First-principles data

rev-vdW-DF2 run on bare Al(111), ordered monolayer of the sulfonic acid C10H5F17O3S (R-SO3H → RSO3* + ½ H2, R = 1H,1H,2H,2H-perfluorodecyl), 2.42 molecules per nm², 1 per cell (remark: not checked against measurements; a thicker slab binds a little more weakly) finished: reaction energy per molecule (from the uncoated surface and the gas, negative if favourable) = -2.61 eV, reaction energy per area (from the uncoated surface and the gas, negative if favourable) = -6.3 eV/nm²
PBEsol on rescaled r²SCAN geometries run on RhSi in P2₁3, free-standing [111] NW (diameter 1.3 nm), 84 atoms per unit cell, composition Rh₄₂Si₄₂ (remark: partly reconstructed from the ideal cut) finished: density of states at the Fermi level = 0.425 states/(eV atom)
r²SCAN+rVV10 run on β-Si₃N₄(10-10) bearing 4.5 NH₂ and 4.5 NH per nm², following the adsorption of 1.5 HF per nm², lateral cell area of 1.32 nm² finished: number of broken back bonds in the cell = 0
DFT-r2SCAN run on non-crystalline In-Ga oxide of metal composition In:Ga = 2:1, O atom (bonded to 2 In and 1 Ga; 2.86 Å from the defect) at interstitial H (charge +1; as a hydroxyl; nearest metals Ga at 2.2 Å, Ga at 2.5 Å, In at 2.7 Å, In at 2.8 Å and Ga at 2.8 Å) (remark: such values missed their lab check; a learned potential made the glass) finished: quadrupole coupling C_Q of ¹⁷O = 3.50 MHz, field-gradient asymmetry η = 0.78